Simulation summary

DFT (r2SCAN) gives the BaFeO₆I (112̄0) surface [P312] (7.9 Å thick film) (remark: not the ground state) an ionization energy of 6.2 eV. r²SCAN+rVV10 predicts that the BeZn₃S₄ (100) surface [I4̄2m] (10.5 Å thick film) has an ionization energy of 6.7 eV. sX-LDA gives Se on the Br site (Se_Br) in a sheet of scandium bromide (4.17% Se doping) an ionization energy of 7.6 eV. hybrid DFT (HSE06) gives the BeAg₂SnTe₄ (100) surface [I4̄2m] (9.1 Å thick film) an ionization energy of 5.2 eV. DFT-PBEsol predicts that the Sr₂ZnNAs (010) surface [P2₁/m] (8.0 Å thick film) has an ionization energy of 3.5 eV. DFT (r2SCAN) gives the TlZnCl₃ (001) surface [C2/m] (4.9 Å thick film) an ionization energy of 7.4 eV. DFT-PBEsol predicts that a (100) film of gadolinium vanadate (~7 Å thick, outermost O replaced by S) has an ionization energy of 6.3 eV. DFT-PBEsol predicts that the Na₂Li₂SrP₂ (112̄0) surface [R3̄m] (11.1 Å thick film) has an ionization energy of 3.5 eV. HSEsol gives the orthorhombic perovskite zinc metagermanate (001) surface (7.5 Å thick film) an ionization energy of 8.1 eV. DFT (r2SCAN) gives a sheet of CaPb₂O₂Cl₂ an ionization energy of 6.4 eV. HSE06+D3 gives a sheet of Lu2CAt2 [P-3m1] (3 layers) an ionization energy of 4.7 eV. hybrid DFT (HSE06) gives the AlB₂P₂As (100) surface [I4̄m2] (3.4 Å thick film) an ionization energy of 5.5 eV. r²SCAN+rVV10 gives the (010) surface of Pb5STe4 [C2/m] (4.5 Å film) an ionization energy of 4.7 eV. hybrid DFT (HSE06) predicts that the ordered Si₀.₅Sn₀.₅ (101̄0) surface [P3̄m1] (11.0 Å slab, dangling bonds saturated with H) has an ionization energy of 4.8 eV. hybrid DFT (HSE06) gives the CdZn₂STe₂ (112̄0) surface [P3m1] (8.5 Å thick film) an ionization energy of 6.0 eV. HSEsol predicts that a (010) film of Ga₃PAs₂ (~10 Å thick ({10-10} of the parent hexagonal lattice)) has an ionization energy of 5.4 eV.